crystal  theory  result
a vacancy of Te in free-standing monolayer GaTe  r2SCAN+rVV10  most stable charge with Fermi level in mid gap 0.00 e
an adatom of Hf on free-standing monolayer 2H-WSe2  r2SCAN+rVV10  most stable charge with Fermi level in mid gap 1 e
monolayer penta-PdSe2 (free-standing) containing Y_Pd  dielectric-dependent range-separated hybrid r2SCAN  most stable charge with Fermi level in mid gap 0.00 e; highest stable charge 1 e; lowest stable charge -1 e
Ga substitutional at the In site of freestanding single-layer InSe  r2SCAN+rVV10  most stable charge with Fermi level in mid gap 0.00 e
O_S in free-standing monolayer 2H-MoS2 under 2% biaxial compressive strain  r2SCAN+rVV10  most stable charge with Fermi level in mid gap 0.00 e
substitutional Au on the Mo site in freestanding 2H-MoSe2 monolayer  rev-vdW-DF2  most stable charge with Fermi level in mid gap 0.00 e
Sn-substitutional Ga in freestanding ML 1T-SnS2  HSE  most stable charge with Fermi level in mid gap -1 e; highest stable charge 1 e; lowest stable charge -1 e
adatom of Cl on free-standing puckered monolayer SnSe  rev-vdW-DF2  most stable charge with Fermi level in mid gap -1 e
monolayer penta-PdS2 (free-standing) containing Sn_S  dielectric-dependent range-separated hybrid r2SCAN  most stable charge with Fermi level in mid gap 0.00 e; highest stable charge 1 e; lowest stable charge -1 e
O2 on Se's site in free-standing monolayer 1T-SnSe2  HSE  most stable charge with Fermi level in mid gap 0.00 e; highest stable charge 2 e; lowest stable charge 0.00 e
Hf on Te's site in free-standing monolayer 2H-MoTe2  dielectric-dependent range-separated hybrid r2SCAN  most stable charge with Fermi level in mid gap 0.00 e; highest stable charge 1 e; lowest stable charge -1 e
Ru adatom on a freestanding h-BN monolayer  HSE  most stable charge with Fermi level in mid gap 0.00 e; highest stable charge 1 e; lowest stable charge -1 e